{"compound": "Ac3S7U", "space_group": "Cmcm", "method": "r2SCAN+rVV10", "S 3p PDOS per atom integrated over occupied states": 4.5, "normalized first moment of the occupied S 3p projected density of states about the VBM [eV]": -1.87}
{"compound": "Ca3Ni2Pd7", "space_group": "R-3m", "method": "r²SCAN", "Ni 3d PDOS per atom integrated over occupied states": 8.8, "centre of gravity of the occupied Ni 3d states with respect to the Fermi energy [eV]": -1.61, "Pd 4d PDOS per atom integrated over occupied states": 9.5, "centre of gravity of the occupied Pd 4d states with respect to the Fermi energy [eV]": -2.91}
{"compound": "SrCa2PdO5", "space_group": "Immm", "method": "r²SCAN", "Pd 4d PDOS per atom integrated over occupied states": 7.8, "normalized first moment of the occupied Pd 4d projected density of states about the VBM [eV]": -4.08, "O 2p PDOS per atom integrated over occupied states": 5.2, "normalized first moment of the occupied O 2p projected density of states about the VBM [eV]": -2.27}
{"compound": "C13H14N2O5S", "space_group": "P-1", "method": "r2SCAN+rVV10", "N 2p PDOS per atom integrated over occupied states": 3.3, "normalized first moment of the occupied N 2p projected density of states about the VBM [eV]": -5.94, "S 3p PDOS per atom integrated over occupied states": 4.4, "normalized first moment of the occupied S 3p projected density of states about the VBM [eV]": -1.62}